Computed values

SrMg2N2 (P4mm), -1.5% uniaxial strain along [100], other dimensions held | DFT-PBEsol | lowest optical phonon at the zone centre (negative if imaginary): 60.31 cm⁻¹ | mean electronic relative permittivity: 5.643 | long-wavelength refractive index (mean over directions): 2.376
NbInS₂ (P6̄m2, No. 187) | DFT-PBE | lowest optical phonon at the zone centre (negative if imaginary): 20.72 cm⁻¹
TaSbS₅ (I4mm, No. 107) | SevenNet-0 (machine-learned potential) (remark: doubtful: it relaxed to a cell whose proportions differ from the given one's by over 8%) | lowest optical phonon at the zone centre (negative if imaginary): -80.39 cm⁻¹
hcp Li, +2% uniaxial strain along [11-20] | optB88-vdW | lowest optical phonon at the zone centre (negative if imaginary): 110.9 cm⁻¹
wurtzite AlSb (P6₃mc, No. 186), -4.5% biaxial strain in the (0001) plane | DFT-PBEsol | lowest optical phonon at the zone centre (negative if imaginary): 39.90 cm⁻¹
NbNiSi (F4̄3m, No. 216) | DFT-PBEsol | lowest optical phonon at the zone centre (negative if imaginary): 262.5 cm⁻¹
ZnIn₂S₄, atomically thin sheet, -1.2% biaxial strain in its plane | PET-MAD-S 1.6 (machine-learned potential) | lowest optical phonon at the zone centre (negative if imaginary): 15.47 cm⁻¹
HfZr₂TiO₈ (I4̄2m, No. 121), -2% biaxial strain in the (110) plane | DFT-PBEsol | lowest optical phonon at the zone centre (negative if imaginary): 74.94 cm⁻¹
MoP (P6̄m2, No. 187), -2.4% biaxial strain in the (0001) plane, other dimensions held | PET-MAD-S 1.6 (machine-learned potential) | lowest optical phonon at the zone centre (negative if imaginary): 370.2 cm⁻¹
ordered Cd₀.₅Zn₀.₅Se (R3m, No. 160), +3% biaxial strain in the (0001) plane | DFT-PBEsol | lowest optical phonon at the zone centre (negative if imaginary): 42.13 cm⁻¹
NaPb (P4/mmm) | optB88-vdW | lowest optical phonon at the zone centre (negative if imaginary): 111.2 cm⁻¹
InGa2As3 (Imm2) | rev-vdW-DF2 (remark: doubtful: the pseudopotential, basis or grid may have caused an error) | lowest optical phonon at the zone centre (negative if imaginary): 69.74 cm⁻¹
Ga6AsSb5 (Cm) | PET-MAD-S 1.6 (machine-learned potential) | lowest optical phonon at the zone centre (negative if imaginary): 49.13 cm⁻¹
Au₂Se₃ (Fdd2, No. 43) | DFT-PBE | lowest optical phonon at the zone centre (negative if imaginary): 46.45 cm⁻¹
BeSeO₄ (I4̄, No. 82) | DFT-r2SCAN | lowest optical phonon at the zone centre (negative if imaginary): 178.2 cm⁻¹
cubic perovskite SrNbO₃ (Pm3̄m, No. 221) | DFT-PBE | lowest optical phonon at the zone centre (negative if imaginary): 85.63 cm⁻¹